First-principles data

Compound  System  Functional  Remark  E(adsorbed products) − E(separated reactants) [eV]
a-HfO2 (6.7 OH/nm²)  reaction Hf(NMe2)4 → HfC8H24N4(H)* (in which the surface's O-H bond parts, with what it took from the surface in brackets; Hf(NMe2)4 = tetrakis(dimethylamido)hafnium) at a full inhibitor layer of butyltrihydroxysilane (bound by Si(nBu)(OH)3 + OH* → SiC4H11O3* + H2O; 4.2 per nm²), 1.19 nm² supercell  optB88-vdW//r2SCAN+rVV10  not checked against measurements; one patch of a glass that a learned potential made; the reference layer relaxed to a lower form  -1.28
α-cristobalite SiO2(101) with 4.9 OCH3 per nm²  reaction OMe* + MoOCl4 → MoOCl4(OMe)* (bound by one of its O in the place of that OMe), 1.63 nm² cell  optB88-vdW//r2SCAN+rVV10  not checked against measurements  -0.60